{"compound": "GaCd₂AgSe₄(1 0 0)", "space_group": "I-42m", "system": "thickness t = 6.0 Å", "method": "GGA-PBEsol", "valence band maximum below the vacuum level [eV]": 5.70}
{"compound": "NaKC₂(0 1 0)", "space_group": "Pnma", "system": "thickness t = 10.9 Å", "method": "r²SCAN+D3(BJ)-ATM", "valence band maximum below the vacuum level [eV]": 4.88}
{"compound": "WMoS2Te2", "system": "Se substituting for S (next to 1 Mo and 2 W) in a sheet, 1 in 12", "method": "r²SCAN", "remark": "doubtful", "valence band maximum below the vacuum level [eV]": 4.50}
{"compound": "thortveitite-type Sc2Ge2O7", "space_group": "C2/m", "system": "(110) surface, 15.4 Å film", "method": "r²SCAN", "valence band maximum below the vacuum level [eV]": 7.64}
{"compound": "K2HOCl", "space_group": "P21/m", "system": "(100) surface, 12.1 Å film", "method": "GGA-PBEsol", "valence band maximum below the vacuum level [eV]": 4.44}
{"compound": "Rb2MgClBr3", "space_group": "Immm", "system": "(100) surface, 7.5 Å film", "method": "HSE06", "valence band maximum below the vacuum level [eV]": 6.19}
{"compound": "Mo₂NbSe₆", "system": "two-dimensional (2D) nanosheet", "method": "HSE06", "valence band maximum below the vacuum level [eV]": 5.82}
{"compound": "HfTe2", "space_group": "R-3m", "system": "sheet, 1 layer", "method": "HSE06+D3(BJ)", "valence band maximum below the vacuum level [eV]": 4.86}
{"compound": "AlBaLiF₆(11-20)", "space_group": "P312", "system": "thickness t = 5.1 Å", "method": "HSE06", "valence band maximum below the vacuum level [eV]": 9.50}
{"compound": "IrSbTe(0 0 1)", "space_group": "P2₁3", "system": "thickness t = 12.8 Å", "method": "TASK", "valence band maximum below the vacuum level [eV]": 4.78}
{"compound": "AgScTe₂(11-20)", "space_group": "P-3m1", "system": "thickness t = 10.4 Å", "method": "r²SCAN+D3(BJ)-ATM", "valence band maximum below the vacuum level [eV]": 5.31}
{"compound": "SnZrHf₂S₈", "space_group": "C2/m", "system": "two-dimensional (2D) nanosheet, thickness of 3 layers", "method": "BEEF-vdW", "valence band maximum below the vacuum level [eV]": 6.86}
{"compound": "orthorhombic perovskite GaYO₃(1 0 0)", "system": "thickness t = 8.3 Å", "method": "GGA-PBEsol", "valence band maximum below the vacuum level [eV]": 6.21}
{"compound": "BiTlRbCs", "system": "slab cut parallel to the (010) plane, slab thickness of about 9 Å, indexed in the ordered cell, Rb atoms nearest the surface replaced with Na", "method": "r²SCAN", "valence band maximum below the vacuum level [eV]": 2.18}
{"compound": "ThBaSb₂(11-20)", "space_group": "R-3m", "system": "thickness t = 9.2 Å", "method": "r²SCAN", "valence band maximum below the vacuum level [eV]": 3.75}
{"compound": "GeRhTe₃", "system": "two-dimensional (2D) nanosheet", "method": "vdW-DF-C09", "valence band maximum below the vacuum level [eV]": 4.94}
{"compound": "Ti2GeO6", "space_group": "P42/mnm", "system": "(001) surface, 17.6 Å film", "method": "LDA+U", "valence band maximum below the vacuum level [eV]": 5.82}
{"compound": "HgCd₃S₂Se₂(11-20)", "space_group": "R3m", "system": "thickness t = 10.5 Å", "method": "HSE06", "valence band maximum below the vacuum level [eV]": 6.25}
{"compound": "IrCuS₂(1 0 0)", "space_group": "C2/m", "system": "thickness t = 11.7 Å", "method": "HLE16", "valence band maximum below the vacuum level [eV]": 4.78}
{"compound": "Ca₆S₅(0 1 0)", "space_group": "C2/m", "system": "thickness t = 11.9 Å", "method": "HISS", "valence band maximum below the vacuum level [eV]": 3.47}
{"compound": "PtSrTeO₆(11-20)", "space_group": "P312", "system": "thickness t = 10.5 Å", "method": "HSE06", "valence band maximum below the vacuum level [eV]": 6.84}
{"compound": "Ga₄TeSeS₂", "space_group": "Pm", "system": "two-dimensional (2D) nanosheet, thickness of 3 layers", "method": "HISS", "remark": "doubtful", "valence band maximum below the vacuum level [eV]": 5.62}
{"compound": "HgSbP", "space_group": "P3m1", "system": "(11-20) surface, 5.8 Å film", "method": "r²SCAN", "valence band maximum below the vacuum level [eV]": 4.82}
{"compound": "SrLi₄As₂(11-20)", "space_group": "R-3m", "system": "thickness t = 8.7 Å", "method": "GGA-PBEsol", "valence band maximum below the vacuum level [eV]": 3.75}
{"compound": "CdO", "space_group": "P63/mmc", "system": "(0001) surface, 4.7 Å film", "method": "LDA", "valence band maximum below the vacuum level [eV]": 5.70}
{"compound": "V₂BaO₆(0 1 0)", "space_group": "P2₁/c", "system": "thickness t = 5.3 Å", "method": "LDA+U", "valence band maximum below the vacuum level [eV]": 6.28}
{"compound": "Sn2GeSi", "space_group": "P-3m1", "system": "(10-10) surface, 3.7 Å film, hydrogen-capped", "method": "GGA-PBEsol", "valence band maximum below the vacuum level [eV]": 4.32}
{"compound": "As₂Se₃", "space_group": "P-3m1", "system": "two-dimensional (2D) nanosheet, 1-layer-thick film", "method": "HSE06+D3", "valence band maximum below the vacuum level [eV]": 5.59}
{"compound": "Pb₃S₂Se(0 1 0)", "space_group": "P2₁/m", "system": "thickness t = 6.3 Å", "method": "r²SCAN", "valence band maximum below the vacuum level [eV]": 4.69}
{"compound": "HgCaSrP₂(1 0 0)", "space_group": "Cmc2₁", "system": "thickness t = 8.5 Å", "method": "r²SCAN", "valence band maximum below the vacuum level [eV]": 4.02}
{"compound": "TiPtSe4", "system": "sheet", "method": "HSE06", "valence band maximum below the vacuum level [eV]": 5.81}
{"compound": "AsSe₂", "space_group": "C2/m", "system": "two-dimensional (2D) nanosheet, thickness of 3 layers", "method": "LDA", "valence band maximum below the vacuum level [eV]": 5.03}